Q: What does PBE give for the C<sub>N</sub> defect in Fe<sub>3</sub>N (P6<sub>3</sub>22) (1 of 6 replaced)?
A: The density of states within about 0.4 eV of the Fermi energy is 0.851 states/eV per atom, the spin polarization P close to the Fermi level is -40.68 %, the net spin magnetic moment per cell is 36.99 μB and the maximum site-projected spin moment is 2.101 μB.

Task: estimate the PBE result for the (100) facet of AuPS<sub>4</sub> (I-4) (film thickness 13.1 Å).
Answer: ionization potential (IP) 5.80 eV

Q: What does PBEsol give for CsRbSnCl<sub>6</sub> (F-43m)?
A: The static dielectric constant κ is 7.3.

Q: What does PBEsol give for the (100) facet of NbSiAs (P4/nmm) (film thickness 13.9 Å)?
A: The surface energy is 2.08 J/m2.

Task: estimate the PBE0 result for the Se<sub>S</sub><sup>0</sup> defect in ordered MoS<sub>0.5</sub>SeTe<sub>0.5</sub> (P3m1) (calculated in a cell of 24 atoms).
Answer: calculated width of the largest electronic gap close to E<sub>F</sub> 1.665 eV and calculated E<sub>LUMO</sub> − E<sub>HOMO</sub> 1.665 eV

Task: estimate the LDA result for V_S (q = 0) (site 1 of 4) in Mo3 Re1 S8 (Pmm2, #25) (24 atoms/cell) (remark: doubtful).
Answer: density of states within about 0.4 eV of the Fermi energy 0.326 states/eV per atom

Q: What does r²SCAN+rVV10 give for the (100) facet of D023 HfAl<sub>3</sub> (film thickness 8.0 Å)?
A: The density of states within about 0.2 eV of the Fermi energy is 0.487 states/eV per atom.

Task: estimate the rVV10 result for the As<sub>Se</sub> defect (site 5 of 7) in ordered W<sub>0.5</sub>Mo<sub>0.5</sub>S<sub>0.25</sub>Se<sub>1.75</sub> (Pm) (1 of 14 replaced) (remark: doubtful: it includes the strain energy of another functional's geometry).
Answer: substitution energy E<sub>sub</sub> 1.37 eV

Task: estimate the PBEsol result for F substituting for O (3-fold site) in BaCaTi2O6 (Amm2) (1 in 18).
Answer: lattice parameter along the a axis 7.836 angstrom, lattice parameter b 5.537 angstrom, c 5.539 angstrom, average nearest-neighbor distance at the 2-coordinate dopant site 1.997 angstrom and volume change per atom -0.752 %

Task: estimate the SCAN result for the V<sub>O</sub><sup>0</sup> defect (next to 1 Mg and 2 Si) in MgSiO<sub>3</sub> (C2/m) (30-atom simulation cell, with respect to the elemental phases) (remark: doubtful: it includes the strain energy of another functional's geometry).
Answer: E<sub>form</sub> 7.12 eV

Task: estimate the PBE result for Ni<sub>2</sub>Pd<sub>2</sub>Pt<sub>2</sub>Si<sub>3</sub> (Amm2).
Answer: heat of formation -0.59 eV atom⁻¹

Task: estimate the PW91 result for ordered AlP<sub>0.5</sub>As<sub>0.5</sub> (Pmn2<sub>1</sub>).
Answer: calculated bandgap 1.69 eV